Calculated properties

HSEsol predicts that Ni12In3Sn intermetallic (P4/mmm) (remark: doubtful) has a mean atomic volume of 12.5 A^3/atom.